At the DFT (r2SCAN) level, Ta4CuGa in #97 shows an a-axis lattice constant of 6.253 Å and a unit-cell edge length c of 5.013 Å. According to r2SCAN+SOC, Bi incorporated on the Mo sublattice in A15 Mo3Ge in #223 (1-in-24 replacement) has a DOS near E_F (about ±0.4 eV) of 0.520 states/eV per atom. At the DFT (r2SCAN) level, I incorporated on the Te sublattice in MgPd5Te in #123 (1-in-4 replacement) shows a DOS near E_F (about ±0.4 eV) of 0.324 states/eV per atom. At the r2SCAN+rVV10 level, a neutral Sn vacancy in PdSn2 in Fm-3m (24-atom cell, Pd-rich) shows an E_f of 0.51 eV. At the DFT (r2SCAN) level, N incorporated on the S sublattice in Na2CdSTe in #156 (N doping level: 25%) shows a total spin moment per cell of 1 μB and a maximum site-projected spin moment of 0.790 μB. According to BEEF-vdW, a neutral vacant Ti site in Ti4CoBi2 in #15 (relative to the pure elements, supercell of 28 atoms) (remark: doubtful: it includes the strain energy of another functional's geometry) has an E_f of 1.83 eV. According to SevenNet-l3i5 (machine-learned potential), Y substituting for La in LaRuSi2 in P21/m (1 in 8) has a substitution energy E_sub of 0.04 eV. According to HISS, Rb2MnHgCl6(100) in #225 (7.2 Å thick film) (remark: not the ground state; doubtful: the run may have ended in a false, metastable or unconverged electronic or spin state) has an electron affinity of 5.68 eV. At the DFT (PBEsol) level, RuNi2Cu3 in #6 shows a DOS near E_F (about ±0.4 eV) of 1.027 states/eV per atom. According to optB88-vdW, Ca2HFBr2 in P-4m2 has a calculated E_gap of 4.18 eV. According to GAM, Ti3AgTe6(10-10) in #148 (7.6 Å thick film) has a DOS near E_F (about ±0.2 eV) of 0.711 states/eV per atom. According to DFT (PBEsol), a neutral H interstitial in LaFeIn5 in P4/mmm (28-atom cell) (remark: not the ground state; doubtful) has a greatest distance moved by any host atom of 0.114 Å. At the DFT (PBEsol) level, Co3NiB4 in #6 shows a compression modulus of 317 GPa. According to DFT (PBEsol), Fe3CoPdNi in #6 has a crystal density of 9.349 g cm⁻³, an average nearest-neighbour interatomic distance of 2.482 Å and an average bond length from Pd to its 12 closest atoms of 2.566 Å. According to hybrid DFT (HSE06), Sr incorporated on the Sc sublattice in ScCu2InO4 in #12 (1-in-4 replacement) has a calculated largest spacing between adjacent energy levels near the Fermi level of 1.712 eV, a calculated electronic gap between occupied and empty levels of 0.355 eV, a total spin moment per cell of 1 μB and a maximum site-projected spin moment of 0.467 μB. According to DFT (r2SCAN), a neutral C-on-N antisite in MnHgC4N4S4 in #1 (relative to the pure elements, supercell of 28 atoms) has an E_f of 3.26 eV.